Calculated properties

We ran DFT-PBEsol on brownmillerite Ba₂In₂O₅ and found that its lowest optical phonon at the zone centre (negative if imaginary) is 78.25 cm⁻¹.

We ran PBEsol+D3(BJ) on In2Ga2AlAs2Sb3 (Cm) (remark: doubtful: it includes the strain energy of another functional's geometry) and found that its energy of formation is -0.09 eV/atom.